First-principles data

Crystal & System & Theory & Remark & Result \\
\hline
tin replacing silicon at the sevenfold interface between CoSi2(001) and Si(001) & 1.69×10¹⁴ per cm² & r2SCAN meta-GGA & the contact is strongly strained; a lone dopant may differ; an idealized interface; this method failed its lab check & total energy with the impurity replacing Si in the interior of Si minus that with it at the main interface site 0.11 eV; energy at the substitutional site in the seventh Si atomic layer relative to the main interface site 0.09 eV; ΔE (substituting for Si in Si atomic layer 3, relative to the main interface site) 0.03 eV; site energy when replacing a host atom in the second silicon atomic layer, with the main interface site taken as zero 0.14 eV; energy with respect to the main interfacial site when replacing Si in the first atomic layer of silicon 0.42 eV; interfacial interstitial energy relative to the main interface site 0.13 eV \\
substitutional Pt on the W site at the WSi2(110)/Si(001) interface & 1.12×10¹⁴ per cm² & r2SCAN meta-GGA & another sort of site lies lower; an idealized interface; this method failed its lab check & total energy with the impurity replacing Si in the interior of Si minus that with it at the main interface site 1.88 eV; energy with respect to the main interfacial site when replacing Si in the first atomic layer of silicon -0.24 eV; site preference energy for Si substitution in the interface, measured from the main interface site -0.38 eV; relative energy (W site in the 2nd atomic layer of WSi2 vs. main interface site) 0.00 eV; substitutional impurity energy on the tungsten site in the bulk region of WSi2, referenced to the principal interface site 2.57 eV \\
Bi-for-As or Bi-for-P substitution at the heterointerface of In0.5Al0.5As on (001)-oriented InP & 1.43×10¹⁴ per cm² & r2SCAN meta-GGA & - & substitutional impurity energy on the phosphorus site in the bulk region of InP, referenced to the principal interface site 0.03 eV; energy change on moving the dopant from the main interface site to the P site in the sixth atomic layer on the InP side 0.03 eV; relative energy for P-site substitution in the fourth InP atomic layer (main interface site = 0) 0.03 eV; relative energy (P site in the 2nd atomic layer of InP vs. main interface site) 0.00 eV; energy of the As-site substitutional defect in the first atomic layer on the In0.5Al0.5As side, relative to the primary interface site 0.05 eV; substitutional impurity energy on the arsenic site in the bulk region of In0.5Al0.5As, referenced to the principal interface site 0.10 eV \\
Ge/Si(111) heterojunction with Bi on an interfacial Ge or Si site & 1.95×10¹⁴ per cm² & r2SCAN meta-GGA & - & total energy with the impurity replacing Ge in the interior of Ge minus that with it at the main interface site 0.19 eV \\
(100)-oriented PtGe2 contact on (001)-oriented germanium, with gallium substituted for germanium at the interface & 1.55×10¹⁴ per cm² & r2SCAN meta-GGA & the contact is strongly strained; an idealized interface; this method failed its lab check & total energy with the impurity replacing Ge in the interior of Ge minus that with it at the main interface site 0.59 eV; energy at the substitutional site in the seventh Ge atomic layer relative to the main interface site 0.64 eV; ΔE (substituting for Ge in Ge atomic layer 3, relative to the main interface site) 0.67 eV; energy with respect to the main interfacial site when replacing Ge in the first atomic layer of germanium 0.52 eV; energy of the Ge-site substitutional defect in the first atomic layer on the PtGe2 side, relative to the primary interface site 0.00 eV; relative energy (Ge site in the 2nd atomic layer of PtGe2 vs. main interface site) 0.19 eV \\
Bi-for-Ge or Bi-for-Si substitution at the heterointerface of SiO2 on (001)-oriented Si0.5Ge0.5 & 1.62×10¹⁴ per cm² & r2SCAN meta-GGA & energies inside the insulator are largely the cost of charging the slab; an idealized interface; this method failed its lab check & substitutional impurity energy on the silicon site in the bulk region of Si0.5Ge0.5, referenced to the principal interface site 0.06 eV; substitutional impurity energy on the germanium site in the bulk region of Si0.5Ge0.5, referenced to the principal interface site 0.02 eV; energy change on moving the dopant from the main interface site to the Si site in the sixth atomic layer on the Si0.5Ge0.5 side 0.10 eV; solute energy measured from the principal interface site (substitutional for Si, third Si0.5Ge0.5 atomic plane) 0.09 eV; solute energy measured from the principal interface site (substitutional for Ge, third Si0.5Ge0.5 atomic plane) 0.00 eV; energy of the Si-site substitutional defect in the first atomic layer on the Si0.5Ge0.5 side, relative to the primary interface site 1.76 eV \\
(101)-oriented NiGe contact on (111)-oriented germanium, with indium substituted for germanium at the interface & 1.79×10¹⁴ per cm² & r2SCAN meta-GGA & an idealized interface; this method failed its lab check & total energy with the impurity replacing Ge in the interior of Ge minus that with it at the main interface site 1.13 eV; energy for Ge-site substitution in the sixth atomic plane of Ge with respect to the main interfacial site 1.08 eV; ΔE (substituting for Ge in Ge atomic layer 3, relative to the main interface site) 0.87 eV; energy with respect to the main interfacial site when replacing Ge in the first atomic layer of germanium 0.72 eV; energy of the Ge-site substitutional defect in the first atomic layer on the NiGe side, relative to the primary interface site 0.00 eV; relative energy (Ge site in the 2nd atomic layer of NiGe vs. main interface site) 0.31 eV \\
In substituting for Si at the Si(001)/SiO2 interface (graded model) & 1.69×10¹⁴ per cm² & r2SCAN meta-GGA & energies inside the insulator are largely the cost of charging the slab; a lone dopant may differ; an idealized interface; this method failed its lab check & total energy with the impurity replacing Si in the interior of Si minus that with it at the main interface site 0.32 eV; energy for Si-site substitution in the sixth atomic plane of Si with respect to the main interfacial site 0.31 eV; ΔE (substituting for Si in Si atomic layer 3, relative to the main interface site) 0.11 eV; energy with respect to the main interfacial site when replacing Si in the first atomic layer of silicon 0.68 eV; site energy when replacing a host atom in the second silicon atomic layer, with the main interface site taken as zero 0.00 eV; substitutional impurity energy on the silicon site in the bulk region of SiO2, referenced to the principal interface site 5.92 eV \\